Calculated properties

According to dielectric-dependent range-separated hybrid r2SCAN, Se-substitutional N in freestanding ML 1T-PtSe$_{2}$ (remark: a charge is only barely stable; such values missed their lab check) has a transition level above valence band (+1/0) of 0.05 eV, a transition level below conduction band (+1/0) of 2.43 eV and a transition level relative to the vacuum level (+1/0) of -6.40 eV.

According to scalar-relativistic r2SCAN, an isolated neutral Pd–I atom pair (lowest-energy state found, ratio of the interatomic potential to the unscreened nuclear repulsion) (remark: not checked against measurements) has a screening function (0.8 Å apart) of 0.0154, a screening function (0.9 Å apart) of 0.0110, a screening function (1 Å apart) of 0.00783, a screening function (1.1 Å apart) of 0.00547, a screening function (1.2 Å apart) of 0.00378 and a screening function (1.3 Å apart) of 0.00261.

At the HSE06 on r2SCAN geometries level, a Ga atom (bonded to 4 O at 1.86 to 1.89 Å) in amorphous Ga-Zn mixed oxide with a molar Ga-to-Zn ratio of 2:1 (pristine, quenched model 1) (remark: such values missed their lab check; a learned potential made the glass) shows a quadrupole coupling C_Q of ⁷¹Ga of -13.7 MHz.

According to B3LYP-D4/C-PCM, OH⁻-induced rupture of the Si–Si bond in the model SiGe cluster SiH(GeH$_{3}$)$_{2}$-SiH$_{3}$ in water (with 3 extra explicit water molecules and 1 M etchant, via an associative route) (remark: this method missed its lab check) has a Gibbs energy rise at 25 °C (between the two points that set ωB97M-V's barrier) of 83.1 kJ/mol.

According to HSE, Cu$_{3}$P (space group P$\bar{3}$m1) (relaxed using the r2SCAN functional) (remark: the lattice has imaginary phonons at 295 K in one or more functionals) has a mean Fermi velocity of 7.94 ×10⁵ m/s.

At the ωB97M-V//PBE0-D3(BJ) level, the gas-phase reaction InH3(NMe3) → InH3 + NMe3 (remark: this method missed its lab check) shows a bond dissociation enthalpy at 298 K of 90.7 kJ/mol, a Gibbs energy of reaction at 298 K and 1 bar of 48 kJ/mol, a Gibbs energy of reaction at 500 K and 1 bar of 19 kJ/mol and a Gibbs energy of reaction at 700 K and 1 bar of -9 kJ/mol.

At the HSE06-D3(BJ) on r2SCAN+rVV10 geometries level, 4 ML WSe$_{2}$ with layer sequence (AbA)(BcB)(AbA)(BaB) (bottom-up stacking notation, uppercase anions) (remark: not checked against measurements) shows an electrostatic potential step (vacuum above minus below) of 0.4 mV and an out-of-plane 2D polarization (positive upward) of 0.004 pC/m.

At the r2SCAN+rVV10 level, the ligand transfer F* + AlCl(CH3)2 → CH3* + AlFCl(CH3), which hands CH3 to a top Zr atom (originally bonded to 5 F and 3 O) on surface-fluorinated monoclinic ZrO$_{2}$($\bar{1}$11) (F coverage: 18.0 atoms/nm²) (1.33 nm² surface cell) (remark: the starting site has a lower form; the surface is metastable, as it has a lower form) shows a length of the new C-Zr bond in the product of 2.20 Å.